Computed values

* ZnO (wurtzite), Co content 4.17% of cation sites, stress-free, one quasi-random Zn46Co2O48 cell: DFT-HSE06 (remark: not checked against measurements) lattice constant a 3.250 Å, lattice constant c 5.221 Å